Computed values

DD-PBE0 on HSE06 geometries predicts that a N atom occupying a P lattice site paired with H at an interstitial site in InP (charge 0, spin 1/2, about C3v symmetry, nucleus: P with 4 In at 2.55 to 2.56 Å, 6.34 Å from the atom with the most spin, mean of 3 alike) (remark: the isotropic part lacks core polarization) has an isotropic ³¹P hyperfine coupling a of 52.8 MHz and an axial ³¹P hyperfine coupling b (A∥ = a + 2b) of 5.17 MHz.